MACE-MPA-0+D3(BJ) (machine-learned potential) predicts that a 2D sheet of Bi2S2Te (No. 166) (N = 2 layers) has a cleaving energy of 0.29 J/m^2.
r2SCAN gives a neutral S vacancy in CoTi3S6 (No. 148) (30-atom supercell, elemental reference states) a defect formation energy of 3.02 eV.